Computed values

## the gas-phase dissociative electron attachment e⁻ + Cr(CO)5(CNMe) → Cr(CO)5⁻ + CNMe, CNMe: methyl isocyanide
r2SCAN-D4//ωB97X-D3(BJ) results
remark: not checked against measurements
thermochemical threshold energy at 0 K: -0.35 eV

## the gas-phase dissociative electron attachment e⁻ + AsCl2(OiPr) → AsCl(OiPr)⁻ + Cl
r2SCAN-D4//ωB97X-D3(BJ) results
remark: not checked against measurements
thermochemical threshold energy at 0 K: 2.18 eV

## the gas-phase dissociative electron attachment e⁻ + SbH(iPr)2 → Sb(iPr)2⁻ + H
r2SCAN-D4//ωB97X-D3(BJ) results
remark: not checked against measurements
thermochemical threshold energy at 0 K: 1.73 eV

## pyridine-loss channel leading to YCl3⁻ in gas-phase DEA to YCl3·py, py: pyridine
PBE0-D3(BJ)//ωB97X-D3(BJ) results
remark: not checked against measurements
thermochemical threshold energy at 0 K: 0.08 eV

## gas-phase dissociative electron attachment e⁻ + Ta(CH2SiMe3)Cl4 → Ta(CH2SiMe3)Cl3 + Cl⁻
ωB97M-V//ωB97X-D3(BJ) results
remark: not checked against measurements
thermochemical threshold energy at 0 K: 0.25 eV

## gas-phase DEA channel SbCl3(thf) + e⁻ → Cl⁻ + SbCl2(thf), thf: tetrahydrofuran
r2SCAN-D4//ωB97X-D3(BJ) results
remark: not checked against measurements
thermochemical threshold energy at 0 K: -0.12 eV

## gas-phase dissociative ionization e⁻ + Zr(NMe2) → Zr + NMe2⁺ (rearranged) + 2 e⁻
r2SCAN-D4//ωB97X-D3(BJ) results
remark: not checked against measurements; a ground state's spin is unsure; an atom's spin-orbit lowering may be too small
thermochemical threshold energy at 0 K: 9.40 eV

## gas-phase dissociative electron attachment e⁻ + RhCp(vtms)(CO) → Rh(vtms)(CO) + Cp⁻, vtms: vinyltrimethylsilane
ωB97M-V//ωB97X-D3(BJ) results
remark: not checked against measurements
thermochemical threshold energy at 0 K: 1.67 eV

## gas-phase dissociative electron attachment e⁻ + Ge(hmds)2 → Ge(hmds) + hmds⁻, hmds: bis(trimethylsilyl)amido
B2GP-PLYP-D3(BJ)//ωB97X-D3(BJ) results
remark: not checked against measurements
thermochemical threshold energy at 0 K: 1.09 eV

## gas-phase ion-pair formation e⁻ + Sn(iPr)(NMe2) → Sn(iPr)⁻ + NMe2⁺ (rearranged) + e⁻
r2SCAN-D4//ωB97X-D3(BJ) results
remark: not checked against measurements
thermochemical threshold energy at 0 K: 7.38 eV

## the gas-phase dissociative electron attachment e⁻ + InMe2(iPr-amd) → InMe2 + iPr-amd⁻, iPr-amd: N,N'-diisopropylacetamidinato
B2GP-PLYP-D3(BJ)//ωB97X-D3(BJ) results
remark: not checked against measurements
thermochemical threshold energy at 0 K: 1.94 eV

## the gas-phase dissociative ionization e⁻ + PdF(acac) → Pd(acac) + F⁺ + 2 e⁻, acac: acetylacetonato
B2GP-PLYP-D3(BJ)//ωB97X-D3(BJ) results
remark: not checked against measurements
thermochemical threshold energy at 0 K: 20.80 eV

## gas-phase DEA channel MoO2Cl2(thf) + e⁻ → O⁻ + MoOCl2(thf), thf: tetrahydrofuran
B2GP-PLYP-D3(BJ)//ωB97X-D3(BJ) results
remark: not checked against measurements; a ground state's spin is unsure
thermochemical threshold energy at 0 K: 4.60 eV

## gas-phase dissociative ionization e⁻ + NbPhF4 → NbF4⁺ + Ph + 2 e⁻
r2SCAN-D4//ωB97X-D3(BJ) results
remark: not checked against measurements
thermochemical threshold energy at 0 K: 10.80 eV

## gas-phase dissociative electron attachment e⁻ + MoCp(OH)2 → Mo(OH)2 + Cp⁻
CCSD(T)//ωB97X-D3(BJ) results
remark: not checked against measurements; a ground state's spin is unsure
thermochemical threshold energy at 0 K: 1.86 eV

## gas-phase dissociative ionization e⁻ + Cu(nacnac)(SMe2) → Cu(SMe2)⁺ + nacnac + 2 e⁻, nacnac: N,N'-dimethyl-2,4-pentanediiminato
B2GP-PLYP-D3(BJ)//ωB97X-D3(BJ) results
remark: not checked against measurements; spin-contaminated
thermochemical threshold energy at 0 K: 9.94 eV

## the gas-phase dissociative electron attachment e⁻ + BMe2(dmp) → BMe2⁻ + dmp, dmp: 3-dimethylaminopropyl
PBE0-D3(BJ)//ωB97X-D3(BJ) results
remark: not checked against measurements
thermochemical threshold energy at 0 K: 4.85 eV

## reaction Mn(CF3)(CO)4(g) + e⁻ → Mn(CO)4(g) + CF3⁺(g) + 2e⁻
PBE0-D3(BJ)//ωB97X-D3(BJ) results
remark: not checked against measurements; a ground state's spin is unsure
thermochemical threshold energy at 0 K: 11.53 eV

## gas-phase electron-impact dissociative ionization of NbF5·THF to neutral NbF5 + THF⁺, with 2 electrons outgoing, thf: tetrahydrofuran
r2SCAN-D4//ωB97X-D3(BJ) results
remark: not checked against measurements
thermochemical threshold energy at 0 K: 10.05 eV

## reaction Mn(NH2)(CO)3(g) + e⁻ → Mn(CO)3⁻(g) + NH2(g)
B2GP-PLYP-D3(BJ)//ωB97X-D3(BJ) results
remark: not checked against measurements; the double hybrid and the other functionals disagree; a ground state's spin is unsure
thermochemical threshold energy at 0 K: 3.64 eV

## gas-phase dissociative electron attachment e⁻ + SbCl2(NHtBu) → SbCl2 + NHtBu⁻
r2SCAN-D4//ωB97X-D3(BJ) results
remark: not checked against measurements
thermochemical threshold energy at 0 K: 1.88 eV

## gas-phase ion-pair formation e⁻ + CrO2(NEtMe)2 → CrO(NEtMe)2⁺ + O⁻ + e⁻
ωB97M-V//ωB97X-D3(BJ) results
remark: not checked against measurements; the double hybrid and the other functionals disagree; spin-contaminated
thermochemical threshold energy at 0 K: 10.15 eV

## gas-phase dissociative electron attachment e⁻ + Hf(iPr)Cl3 → Hf(iPr)Cl2 + Cl⁻
CCSD(T)//ωB97X-D3(BJ) results
remark: not checked against measurements
thermochemical threshold energy at 0 K: 1.95 eV

## gas-phase dissociative electron attachment e⁻ + SnH3(OSiMe3) → SnH3⁻ + OSiMe3
CCSD(T)//ωB97X-D3(BJ) results
remark: not checked against measurements
thermochemical threshold energy at 0 K: 2.30 eV

## gas-phase ion-pair formation e⁻ + RhCp(vtms)(CO) → RhCp(CO)⁻ + SiMe3(vinyl)⁺ + e⁻, vtms: vinyltrimethylsilane
r2SCAN-D4//ωB97X-D3(BJ) results
remark: not checked against measurements
thermochemical threshold energy at 0 K: 9.35 eV

## gas-phase dissociative electron attachment e⁻ + TaCl3(OEt) → TaCl3 + OEt⁻
CCSD(T)//ωB97X-D3(BJ) results
remark: not checked against measurements; a ground state's spin is unsure
thermochemical threshold energy at 0 K: 2.90 eV

## gas-phase ion-pair formation e⁻ + AlMe2(NC4H8) → AlMe2⁻ + NC4H8⁺ (rearranged) + e⁻, ligand: pyrrolidino
B2GP-PLYP-D3(BJ)//ωB97X-D3(BJ) results
remark: not checked against measurements
thermochemical threshold energy at 0 K: 8.43 eV

## gas-phase dissociative ionization e⁻ + PdF(hfac) → Pd(hfac)⁺ + F + 2 e⁻, hfac: hexafluoroacetylacetonato
PBE0-D3(BJ)//ωB97X-D3(BJ) results
remark: not checked against measurements
thermochemical threshold energy at 0 K: 11.82 eV

## the gas-phase dissociative electron attachment e⁻ + Co(CO)2(NO)(py) → Co(CO)2(NO)⁻ + pyridine, py: pyridine
PBE0-D3(BJ)//ωB97X-D3(BJ) results
remark: not checked against measurements
thermochemical threshold energy at 0 K: -0.65 eV

## gas-phase DEA to NbCl5(py) forming NbCl4(py)⁻ + Cl, py: pyridine
ωB97M-V//ωB97X-D3(BJ) results
remark: not checked against measurements
thermochemical threshold energy at 0 K: 0.48 eV

## gas-phase dissociative ionization e⁻ + CrO2(NEtMe)2 → CrO2(NEtMe)⁺ (rearranged) + NEtMe + 2 e⁻
r2SCAN-D4//ωB97X-D3(BJ) results
remark: not checked against measurements; the double hybrid and the other functionals disagree; a ground state's spin is unsure
thermochemical threshold energy at 0 K: 11.05 eV

## gas-phase ion-pair formation e⁻ + InCl2(iPr-amd) → InCl(iPr-amd)⁺ + Cl⁻ + e⁻, iPr-amd: N,N'-diisopropylacetamidinato
ωB97M-V//ωB97X-D3(BJ) results
remark: not checked against measurements
thermochemical threshold energy at 0 K: 6.73 eV